Computed values

| formula | theory | remark | result |
|---|---|---|---|
| individual H atom on an uncovered TiC(100) substrate | r2SCAN+rVV10 | - | nearest-neighbour distance to C at the saddle point for the most facile hop 1.63 Å; elevation above the unadsorbed surface's outermost atom at the activated state of the easiest hop 0.71 Å; net atomic charge from Bader analysis at the saddle of the easiest hop -0.08 e; abs(μ_spin) on the adatom (Hirshfeld, easiest-hop saddle) 0.00 μ_B |
| a single Sb adatom on graphene | r2SCAN+rVV10 | - | minimum adatom–C distance in the ground-state adsorption geometry 3.69 Å; elevation above the unadsorbed surface's outermost atom at the energetically lowest site 3.59 Å; Bader charge at the lowest-energy site 0.02 e; adatom local spin magnetic moment, magnitude, by Hirshfeld analysis at the energetically most favorable site 2.86 μ_B |
| individual Na atom on an uncovered TaC(100) substrate | r2SCAN+rVV10 | the program warned about an electronic state | nearest-neighbour distance to C at the saddle point for the most facile hop 2.87 Å; elevation above the unadsorbed surface's outermost atom at the activated state of the easiest hop 2.52 Å; net atomic charge from Bader analysis at the saddle of the easiest hop 0.74 e; abs(μ_spin) on the adatom (Hirshfeld, easiest-hop saddle) 0.00 μ_B |